First-principles data

r2SCAN meta-GGA gives Sc3SiSe (space group #11) a lattice constant a of 7.630 Å, a lattice constant b of 3.783 Å, a lattice constant c of 7.643 Å, a density of 3.656 g/cm³, a mean distance to the nearest neighbour of 2.711 Å and a β of the conventional cell of 95.13 °.

r2SCAN meta-GGA gives Si on the Sb site (site 1 of 4) in InAl3Sb4 (space group #160) (25% Si) a lattice constant a of 4.339 Å, a lattice constant c of 42.86 Å, a mean distance from the doped site to its 4 nearest neighbours of 2.593 Å and a change in volume per atom of -5.740 %.

DFT (PBEsol) predicts that Sr2Ag2Zn (space group #12) has a lattice constant a of 7.456 Å, a lattice constant b of 9.648 Å, a lattice constant c of 4.528 Å, a density of 5.837 g/cm³, a mean distance to the nearest neighbour of 2.937 Å and a mean distance from Ag to its 3 nearest neighbours of 2.792 Å.

r2SCAN meta-GGA gives YAgZrS4 (space group #74) a lattice constant a of 7.614 Å, a lattice constant b of 7.894 Å and a lattice constant c of 11.02 Å.

r2SCAN meta-GGA gives Pt on the Ti site in Ti2Ag (space group #139) (1 in 18) a lattice constant a of 2.857 Å, a lattice constant c of 12.41 Å, a mean distance from the doped site to its 12 nearest neighbours of 2.858 Å and a change in volume per atom of -1.116 %.

r2SCAN+D3(BJ) predicts that Sn4S5Te3 (space group #156) has a lattice constant a of 3.820 Å and a lattice constant c of 25.00 Å.

r2SCAN meta-GGA gives Zr2TaRh (space group #123) a lattice constant a of 3.296 Å, a lattice constant c of 6.976 Å, a density of 10.22 g/cm³, a mean distance to the nearest neighbour of 2.880 Å and a shortest distance between two atoms of 2.848 Å.

r2SCAN meta-GGA gives Sb substituting for Ga in rock-salt GaN (space group Fm-3m) (1 in 27) a lattice constant a of 4.254 Å, a mean distance from the doped site to its 6 nearest neighbours of 2.193 Å and a change in volume per atom of 2.645 %.

DFT (PBEsol) predicts that AgIn4Bi (space group #6) has a lattice constant a of 6.505 Å, a lattice constant b of 3.382 Å, a lattice constant c of 6.903 Å and a β of the conventional cell of 93.94 °.

r2SCAN meta-GGA gives Cu on the Zn site in ZnO2 (space group #205) (1 in 16) a lattice constant a of 4.870 Å, a mean distance from the doped site to its 6 nearest neighbours of 2.088 Å and a change in volume per atom of -0.166 %.

r2SCAN meta-GGA predicts that rock-salt AgBr (space group Fm-3m) has a lattice constant a of 5.783 Å, a density of 6.448 g/cm³, a mean distance to the nearest neighbour of 2.892 Å and a shortest distance between two atoms of 2.892 Å. Experimentally, it has a = 5.78 Å (cubic) and a density of 6.32 g/cm³.

r2SCAN meta-GGA predicts that vanadium on the Nb site in Nb2CSi (space group #194) (1 in 16) has a lattice constant a of 3.210 Å, a lattice constant c of 12.34 Å, a mean distance from the doped site to its 3 nearest neighbours of 2.105 Å and a change in volume per atom of -1.166 %.

r2SCAN meta-GGA gives LaPt2SnP (space group #67) a lattice constant a of 6.377 Å, a lattice constant b of 6.381 Å and a lattice constant c of 10.06 Å.

HSE06 hybrid DFT gives vanadium on the Mo site in CaMoO4 (space group #141) (1 in 6) a lattice constant a of 7.372 Å, a lattice constant c of 6.586 Å, a mean distance from the doped site to its 4 nearest neighbours of 1.696 Å and a change in volume per atom of -0.647 %.

r2SCAN+rVV10 predicts that B1 PbS has a lattice constant a of 5.942 Å. Experimentally, it has a = 5.926 Å (galena, synthetic, undoped).

r2SCAN meta-GGA predicts that Ba2Sr8Mg (space group #12) has a lattice constant a of 19.96 Å, a lattice constant b of 6.556 Å, a lattice constant c of 10.12 Å, a density of 2.789 g/cm³, a mean distance to the nearest neighbour of 3.933 Å and a β of the conventional cell of 115.9 °.

r2SCAN meta-GGA gives Al on the Si site in Sc5SiS4 (space group #87) (1 in 4) a lattice constant a of 8.351 Å, a lattice constant c of 5.270 Å, a mean distance from the doped site to its 6 nearest neighbours of 2.673 Å and a change in volume per atom of 0.450 %.

r2SCAN meta-GGA predicts that TiW7 (space group #229) has a lattice constant a of 6.326 Å.

HSE06 hybrid DFT predicts that RhAsS (space group #198) has a lattice constant a of 5.773 Å, a density of 7.247 g/cm³, a mean distance to the nearest neighbour of 2.320 Å and a shortest distance between two atoms of 2.281 Å. Measurements on RhAsS (pyrite type, Pa-3) find a density of 7.22 g/cm³ (298 K, X-ray density).

r2SCAN+D3(BJ) gives Sb3AsS6 (space group #11) a lattice constant a of 11.38 Å, a lattice constant b of 3.758 Å and a lattice constant c of 11.79 Å.

r2SCAN meta-GGA gives Ta6SbAs8P3 (space group Cm) (far pair) a lattice constant a of 9.359 Å, a lattice constant b of 10.27 Å, a lattice constant c of 13.47 Å and a shortest distance between the two Sb atoms of 5.035 Å.

r2SCAN meta-GGA gives Pd on the Au site (site 1 of 2) in AuCuSn2 (space group #2) (1 in 6) a lattice constant a of 4.240 Å, a lattice constant b of 5.270 Å, a lattice constant c of 11.20 Å, a mean distance from the doped site to its 8 nearest neighbours of 2.718 Å and a change in volume per atom of -1.276 %.

r2SCAN meta-GGA predicts that Pt on the Pd site in MnCo4Pd (space group #10) (1 in 6) has a lattice constant a of 4.385 Å, a lattice constant b of 2.644 Å, a lattice constant c of 6.305 Å, a mean distance from the doped site to its 12 nearest neighbours of 2.619 Å and a change in volume per atom of 0.199 %.

DFT (PBEsol) predicts that Sr2Pt2InSn3 (space group #1) has a lattice constant a of 4.429 Å, a lattice constant b of 6.144 Å, a lattice constant c of 7.621 Å, a density of 8.895 g/cm³, a mean distance to the nearest neighbour of 2.868 Å and a mean distance from In to its 3 nearest neighbours of 2.810 Å.